DFT results

Mn-Fe-Pt-Ga compound MnFePtGa (No. 216) / PBE / a-axis length 5.989 Å / density 11.61 g/cc / mean NN distance 2.593 Å / closest atom–atom distance 2.593 Å
SnGeSi10 (Cm) / r2SCAN / a-axis length 6.795 Å / b 11.76 Å / c-axis lattice parameter 6.795 Å
zinc monosulfide (No. 160) / LDA / a-axis length 3.734 Å / c-axis lattice parameter 27.55 Å [measured: a = 3.82, c = 28.08 Å (9R)]
3C-carborundum (No. 216) / PBEsol / a-axis length 4.356 Å [measured: a = 4.349 Å (β (cubic))]
GeGaSbTe4 (No. 160) / rVV10 / a-axis length 4.186 Å / c-axis lattice parameter 41.65 Å / density 6.104 g/cc / mean NN distance 2.924 Å / avg. interlayer spacing 13.88 Å
Pt-Cu compound PtCu3 (No. 221), lead replacing platinum, 25% Pb / PBE / a-axis length 3.786 Å / average distance from the dopant site to its 12 nearest neighbors 2.746 Å / atomic volume change ΔΩ/Ω0 4.570 %
Sc3Al2N5 (scandium aluminum nitride) (No. 71) / PBE / a-axis length 3.055 Å / b 4.427 Å / c-axis lattice parameter 15.27 Å / density 4.162 g/cc / mean NN distance 2.121 Å / closest atom–atom distance 2.046 Å
Mn3Si (Fm-3m) / PBE (remark: doubtful) / a-axis length 5.642 Å [measured: a = 5.726 Å (DO3, powder, X-ray diffraction)]
niobium disilicide (No. 151) / r2SCAN / a-axis length 4.792 Å / c-axis lattice parameter 6.578 Å
GeSi5N8 (I-4), S substituting for N (next to 1 Ge and 2 Si), 6.25% S / PBEsol / a-axis length 6.563 Å / c-axis lattice parameter 6.727 Å / average distance from the dopant site to its 3 nearest neighbors 2.199 Å / atomic volume change ΔΩ/Ω0 4.670 %
AlIn2P2As (No. 119), silicon replacing arsenic, 1 in 5 / PBEsol / a-axis length 4.075 Å / c-axis lattice parameter 17.63 Å / average distance from the dopant site to its 4 nearest neighbors 2.543 Å / atomic volume change ΔΩ/Ω0 -0.173 %
MgFeF4 (magnesium iron fluoride) (No. 65) / PBEsol / a-axis length 6.671 Å / b 6.813 Å / c-axis lattice parameter 3.018 Å / density 3.780 g/cc / mean NN distance 1.992 Å / mean Fe–neighbor distance (6 nearest neighbors) 2.065 Å
CdZnSe2 (cadmium zinc selenide) (No. 156), sulfur replacing selenium (next to 1 Cd and 3 Zn), 1 in 18 / LDA / a-axis length 4.061 Å / c-axis lattice parameter 6.739 Å / average distance from the dopant site to its 4 nearest neighbors 2.398 Å / atomic volume change ΔΩ/Ω0 -0.785 %
trigonal platinum dibismuthide (No. 157), lead replacing bismuth (site 1 of 3), 5.56% Pb / r2SCAN / a-axis length 6.639 Å / c-axis lattice parameter 6.303 Å / average distance from the dopant site to its 3 nearest neighbors 2.797 Å / atomic volume change ΔΩ/Ω0 -0.323 %
ZrVS4 (zirconium vanadium sulfide), 2D form / PBEsol / a-axis length 3.407 Å / b 5.919 Å / mean NN distance 2.403 Å / out-of-plane distance between the outermost atoms 2.978 Å / mean V–neighbor distance (6 nearest neighbors) 2.381 Å
ZrSnS2Se2 (P2/m) / PBE+D3(BJ) / a-axis length 5.870 Å / b 3.707 Å / c-axis lattice parameter 6.572 Å / density 5.028 g/cc / mean NN distance 2.617 Å / cell angle beta (conventional cell) 93.80 degrees